Crystal, Space group, Theory, Remark, Energy of mixing from VZn8 and VPt8 in the I4/mmm structure [meV/atom]
VZn5Pt3, #44, vdW-DF2, doubtful: it includes the strain energy of another functional's geometry, -294.9